crystal & space group & case & method & remark & result \\
\hline
the gas-phase ligand exchange SiCl(CH3)3 + GeH4 → SiHCl(CH3)2 + GeH3CH3 & - & - & ωB97M-V//ωB97X-D3(BJ) & not checked against measurements & activation enthalpy at 298 K (from separated reactants, singlet path) 314.3 kJ/mol \\
aqueous Si-O scission with the H$_{3}$PO$_{4}$/H$_{3}$O⁺ pair as the etchant (Si(OSiH$_{3}$)$_{2}$(OH)-OSiH$_{3}$ cluster for SiO$_{2}$) & - & 3 additional explicit water molecules, 1 M preassociated etchant, associative pathway & r²SCAN-D4/SMD//B3LYP-D4 & this method missed its lab check & Gibbs energy of the product complex relative to the separated reactants (25 °C) 39.8 kJ/mol \\
the reaction Si3H8* → SiH3SiH2* + SiH3* on Ni-terminated δ-Ni2Si(100) (axes b < a < c) precovered with 5.7 Cl per nm² & - & 1.05 nm² cell & harmonic transition-state theory on rev-vdW-DF2 & this method missed its lab check on clean surfaces' barriers; only an estimate, as no saddle converged & log10 of the reaction probability per collision from the gas (300 °C, if the layer doesn't block it) -0.1 \\
Al$_{7}$BN$_{8}$ & Cm & Ta interstitial defect, ordered phase of the alloy & DD-RSH-CAM & a lower state may be missing; this method missed its lab check & highest stable charge 5 e \\
wurtzite-type ZnO substituted with lithium on 4.17% of the cation sites and compensating oxygen vacancies on 2.08% of the oxygen sites & - & zero stress, one Zn$_{46}$Li$_{2}$O$_{47}$ special quasirandom structure (SQS) & r²SCAN+rVV10 & - & mean Born effective charge of Zn (perpendicular to c) 2.07 e; mean Born effective charge of Zn (along c) 2.10 e; mean Born effective charge of Li (perpendicular to c) 1.00 e; mean Born effective charge of Li (along c) 1.09 e; mean Born effective charge of O (perpendicular to c) -2.06 e; mean Born effective charge of O (along c) -2.10 e \\
hydroxyl-terminated wurtzite ZnO(0001) with bridging OH at a surface density of 5.6 nm⁻² & - & Sn atom (in C2H7O3Sn; bonded to 3 O, and to 2 O of the surface) of the adsorbed product of the step O-Sn(OMe)3* + H2O → O-Sn(OH)(OMe)2* + MeOH (earlier: Sn(OMe)4 monomer binds at O-H and loses OMe as MeOH), 0.92 nm⁻² coverage & PBEsol ΔSCF on r²SCAN+rVV10 geometries & not checked against measurements; the slab has an unscreened polarization field; the product may have lower forms & core-level Sn 3d5/2 binding-energy shift (relative to Sn bonded to 4 O in gaseous Sn(OMe)4) -3.14 eV \\
bare Ni(111) & - & ordered monolayer of the alkyne C8H6 (R-C≡CH → RCC* + ½ H2, R = phenyl), 3.85 molecules per nm², 2 per cell & r²SCAN+rVV10 on rev-vdW-DF2 geometries & this kind of calculation missed its lab check; such changes were mostly too negative & change in work function on coating -1.13 eV \\
Ge(100)(2×1) with two H atoms per dimer (one on each Ge) & - & etch step (*Ge)2(*GeH)Ge(CH3) + H2O(g) → (*Ge)2Ge(CH3)(OH) + *GeH2 (H2O breaking the Ge-Ge dimer bond), periodic slab with a lateral area of 1.28 nm² & r²SCAN+rVV10 & - & Ge-O distance at the transition state (a bond that the reaction forms) 2.23 Å; Ge-H distance at the transition state (a bond that the reaction forms) 2.23 Å; O-H distance at the transition state (a bond that the reaction breaks) 1.00 Å; Ge-Ge distance at the transition state (a bond that the reaction breaks) 3.40 Å \\